Computed values

Compound  Case  Method  Calculated smallest direct gap [eV]
tungsten sulfide (WS<sub>2</sub>)  two-dimensional (2D) nanosheet, two layers, turned 180°, S over W  GLLB-SC  2.409
cadmium iodide (CdI<sub>2</sub>)  two-dimensional (2D) nanosheet, two layers, turned 180°, I over I  LDA  2.365
PtSe2  sheet, two layers, turned 180°, Se over a deeper Se  HSE06  1.596
ZrS2  sheet, two layers, turned 180°, S over Zr  HSE06  2.532
SSeZr  two-dimensional (2D) nanosheet, two layers, parallel, S over Se  optB88-vdW  0.995
Zn2PBr  sheet, two layers, parallel, Br over Zn  r²SCAN  0.449
BiSbSeTe<sub>2</sub>  two-dimensional (2D) nanosheet, two layers, parallel, Te over Te  PBEsol+D3  0.665
PtSSe  two-dimensional (2D) nanosheet, two layers, turned 180°, Se over S  LDA  1.039
InTe  sheet, two layers, parallel, Te over a hollow  HSE03  1.495
hafnium selenide (HfSe<sub>2</sub>)  two-dimensional (2D) nanosheet, two layers, turned 180°, Se over a deeper Se  HSE06+D3(BJ)-ATM  2.182
tungsten selenide (WSe<sub>2</sub>)  two-dimensional (2D) nanosheet  PBE  1.642
gallium telluride (GaTe)  two-dimensional (2D) nanosheet, two layers, turned 180°, Te over Ga  HSEsol  1.933